Q: What does ωB97M-V//ωB97X-D3(BJ) give for gaseous Ti(MeCp)I3 (name: triiodo(methylcyclopentadienyl)titanium)?
A: The I 5p share of the orbital emptied by vertical ionization is 87 %, the C 2p share of the orbital emptied by vertical ionization is 12 % and the root-mean-square radius of the orbital emptied by vertical ionization is 2.6 Å.

Q: What does r²SCAN-D4//ωB97X-D3(BJ) give for dissociative electron attachment to gas-phase W(CO)₂(NO) producing W(CO)(NO)⁻ and CO (remark: not checked against measurements)?
A: The thermochemical threshold energy at 0 K is 0.52 eV.

Q: What does HSE06 ΔSCF on r²SCAN+rVV10 geometries give for a C atom (in C9H17N2Zr; bonded to 3 H and N; one of 4 alike) of the adsorbed product of the step O-H* + ZrCp(NMe2)3 → O-Zr(C5H5)(NMe2)2* + HNMe2 on α-cristobalite SiO₂(101) with 4.9 Q³ silanols/nm² (at a coverage of 0.61/nm²) (remark: its lab check passed, but had no case like this; the product may have lower forms)?
A: The core-level C 1s binding energy (from the vacuum level of the adsorbate-free surface, calibrated to one measured line) is 291.20 eV.

Q: What does transition-state theory on optB88-vdW//r²SCAN+rVV10 give for the reaction HfCp(OMe)3 → C8H13HfO3* + H* (by C-H scission; HfCp(OMe)3 = (cyclopentadienyl)trimethoxohafnium) at a full inhibitor layer of butanethiol (bound by BuSH → C4H9* + S* + ½ H2; 2.7 per nm²) on bare W(110) surface (A = 1.48 nm², P = 10 Pa) (remark: not checked against measurements; with estimated vibrations)?
A: The Arrhenius activation energy of the reaction from the adsorbed state (250 °C) is 0.87 eV, the log10 of the rate constant of the reaction from the adsorbed state in s⁻¹ (250 °C) is -1.4, the log10 of the reverse rate constant in s⁻¹ (250 °C) is 2.5 and the log10 of the reaction probability per collision (250 °C) is -10.6.